4H-SiC, F–Sc defect pair (F_i–Sc_Si), 4H polytype, charge -1, spin 1/2, on the quasi-cubic site of Si, about C1 symmetry, nucleus: Si with 1 F at 1.88 Å and 4 C at 1.89 to 1.97 Å, 1.92 Å from the atom with the most spin
functional: HSE06
remark: this charge is never the stable one; the isotropic part lacks core polarization
isotropic hyperfine interaction with the ²⁹Si nucleus: 27.6 MHz
²⁹Si dipolar hyperfine coupling T (A∥ = a_iso + 2T): -0.69 MHz

diamond cubic Si [Fd-3m], Bi on Si's site next to interstitial Si, charge 0, spin 1/2, about Cs symmetry, nucleus: Si with 4 Si at 2.33 to 2.37 Å, 5.27 Å from the atom with the most spin, mean of 2 alike
functional: PBEsol on HSE06 geometries
remark: the isotropic part lacks core polarization
isotropic hyperfine interaction with the ²⁹Si nucleus: -22.7 MHz
²⁹Si dipolar hyperfine coupling T (A∥ = a_iso + 2T): -1.20 MHz